* gaseous NbPhCl3, name: trichloro(phenyl)niobium: ωB97M-V//ωB97X-D3(BJ) (remark: not checked against measurements) adiabatic ionisation potential (AIP) 7.20 eV
* gaseous TeCl(NMe2), name: chloro(dimethylamido)tellurium: ωB97M-V//ωB97X-D3(BJ) (remark: not checked against measurements; the ion is at best metastable) adiabatic ionisation potential (AIP) 7.88 eV
* gaseous Co(acac)(C4H6), name: (acetylacetonato)(butadiene)cobalt: r2SCAN-D4//ωB97X-D3(BJ) (remark: not checked against measurements; a ground state's spin is unsure) adiabatic ionisation potential (AIP) 6.80 eV, adiabatic electron affinity (EA_a) 0.22 eV, vertical detachment energy (VDE) of the anion 1.40 eV
* gaseous Pt(CO)(PMe3), name: carbonyl(trimethylphosphine)platinum: ωB97M-V//ωB97X-D3(BJ) (remark: not checked against measurements) adiabatic ionisation potential (AIP) 7.17 eV
* gaseous SeCl(NHtBu), name: (tert-butylamido)chloroselenium: r2SCAN-D4//ωB97X-D3(BJ) (remark: not checked against measurements; the ion is at best metastable) adiabatic ionisation potential (AIP) 7.91 eV
* gaseous LaCl3(thf), name: trichloro(tetrahydrofuran)lanthanum: B2GP-PLYP-D3(BJ)//ωB97X-D3(BJ) (remark: not checked against measurements) adiabatic ionisation potential (AIP) 9.46 eV, adiabatic electron affinity (EA_a) 0.53 eV, vertical detachment energy (VDE) of the anion 1.10 eV
* gaseous NbCl4(OiPr), name: tetrachloro(isopropoxo)niobium: PBE0-D3(BJ)//ωB97X-D3(BJ) (remark: not checked against measurements; the ion is at best metastable) adiabatic ionisation potential (AIP) 9.37 eV
* gaseous CrCp(CO)(NO), name: carbonyl(cyclopentadienyl)(nitrosyl)chromium: B2GP-PLYP-D3(BJ)//ωB97X-D3(BJ) (remark: not checked against measurements; a ground state's spin is unsure) adiabatic ionisation potential (AIP) 7.02 eV
* gaseous FeCpH(CO), name: carbonyl(cyclopentadienyl)hydridoiron: ωB97M-V//ωB97X-D3(BJ) (remark: not checked against measurements; unsure, as CCSD(T) disagrees) adiabatic ionization energy (rearranged cation) 6.90 eV
* gaseous CoH(cod), name: (1,5-cyclooctadiene)hydridocobalt: ωB97M-V//ωB97X-D3(BJ) (remark: not checked against measurements; a ground state's spin is unsure; spin-contaminated) adiabatic ionization energy (rearranged cation) 6.34 eV, adiabatic electron affinity (EA_a) 0.44 eV
* gaseous Se(NEtMe)2, name: bis(ethylmethylamido)selenium: ωB97M-V//ωB97X-D3(BJ) (remark: not checked against measurements; the ion is at best metastable) adiabatic ionisation potential (AIP) 7.12 eV
* gaseous Mn(CF3)(CO)4, name: tetracarbonyl(trifluoromethyl)manganese: ωB97M-V//ωB97X-D3(BJ) (remark: not checked against measurements; far from the other functionals; a ground state's spin is unsure) adiabatic ionisation potential (AIP) 8.23 eV
* gaseous BMe2(NiPr2), name: (diisopropylamino)dimethylborane: ωB97M-V//ωB97X-D3(BJ) (remark: not checked against measurements) adiabatic ionisation potential (AIP) 7.88 eV
* gaseous OsO3F2, name: difluorotrioxoosmium: CCSD(T)//ωB97X-D3(BJ) (remark: not checked against measurements; spin-contaminated) adiabatic ionisation potential (AIP) 12.47 eV, adiabatic electron affinity (EA_a) 3.76 eV
* gaseous WCl4(OiPr)2, name: tetrachlorodiisopropoxotungsten: ωB97M-V//ωB97X-D3(BJ) (remark: not checked against measurements; the ion is at best metastable) adiabatic ionisation potential (AIP) 9.20 eV
* gaseous MnH(CO)4, name: tetracarbonylhydridomanganese: CCSD(T)//ωB97X-D3(BJ) (remark: not checked against measurements; a large triples correction; a ground state's spin is unsure) adiabatic ionisation potential (AIP) 8.32 eV
* gaseous WEt4, name: tetraethyltungsten: ωB97M-V//ωB97X-D3(BJ) (remark: not checked against measurements) adiabatic ionization energy (rearranged cation) 6.12 eV